PBEsol run on Ga3Pd2Pr (No. 191) finished: modulus of rigidity = 56 GPa, modulus of elasticity = 145 GPa
r²SCAN+rVV10 run on Sn3Te2S (P-3m1), (10-12) surface finished: γ_surf = 0.31 J/m2